Computed values

| formula | space group | functional | energy of formation [eV per atom] |
|---|---|---|---|
| Ga1 O1 | P41212 | r2SCAN meta-GGA | -1.7 |
| Au11 Sn1 Sr1 | C2/m | r2SCAN meta-GGA | -0.2 |
| Pd3 Pt4 W1 | I4/mmm | r2SCAN meta-GGA | -0.2 |
| TlCo2Br6 | C2/c | r²SCAN+U+rVV10 | -0.6 |
| Ni2 Pr1 Sb2 | I4/mmm | r2SCAN meta-GGA | -0.6 |
| Ru5 Ta1 | Cmmm | r2SCAN meta-GGA | -0.1 |
| Cr2Rh3Ir3 | Pm | r2SCAN meta-GGA | -0.2 |
| C28H28N2O8 | P-1 | r²SCAN+rVV10 | -0.3 |
| H6 N3 O1 P1 | P21/c | r²SCAN+rVV10 | -0.7 |
| Co2P2O7 | P-1 | r²SCAN+U | -2.1 |
| La3 Pt8 Sb1 | R3m | r2SCAN meta-GGA | -1.0 |
| ordered IrSn0.5Si0.5 | Pmmn | r2SCAN meta-GGA | -0.5 |
| B1 Ca1 Mg1 Ni3 | P6/mmm | r2SCAN meta-GGA | -0.3 |
| Fe3 Mn2 O24 P6 W1 | R3 | r²SCAN+U | -2.3 |
| C18H14N2O | C2/c | r²SCAN+rVV10 | 0.0 |
| ordered AlTeBr0.5Cl0.5 | Cm | r²SCAN+rVV10 | -1.0 |